Calculated properties

Formula; Space group; Functional; Remark; Theoretical band gap [eV]
LiHoMgWN4; Pna21; r²SCAN; 4f levels left out; 3.21